non-crystalline InGaZnO4 formed by cooling at 3 kelvin per picosecond, O atom (bonded to 1 In, 1 Ga and 1 Zn; 3.56 Å from the defect) at an O vacancy holding one H (charge -1; as H on metal; the missing O was bonded to 2 In, 1 Ga and 1 Zn; nearest metals In at 1.3 Å, In at 2.1 Å, Ga at 2.3 Å, Zn at 2.7 Å and Ga at 3.4 Å)
functional: HSE06 on r2SCAN geometries
remark: such values missed their lab check; a learned potential made the glass; metals trap two of the electrons, and in HSE06 such forms are almost never as stable as charge +1
quadrupole coupling C_Q of ¹⁷O: 5.32 MHz

amorphous In-Ga-Zn oxide (In:Ga:Zn = 1:1:2), O atom (bonded to 1 In, 1 Ga and 2 Zn; 3.37 Å from the defect) at an O vacancy holding two H (charge +2; as one H on metal and a hydroxyl; the missing O was bonded to 2 In and 2 Zn; nearest metals In at 2.0 Å, Zn at 2.5 Å, In at 2.8 Å, Zn at 3.1 Å and Zn at 3.5 Å)
functional: HSE06 on r2SCAN geometries
remark: such values missed their lab check; a learned potential made the glass
quadrupole coupling C_Q of ¹⁷O: 4.39 MHz

amorphous In-Ga-Zn oxide (In:Ga:Zn = 3:1:2), O atom (bonded to 1 In, 1 Ga and 2 Zn at 1.87 to 2.17 Å), defect-free, quenched sample 3
functional: LAK on r2SCAN geometries
remark: such values missed their lab check; a learned potential made the glass
quadrupole coupling C_Q of ¹⁷O: 2.16 MHz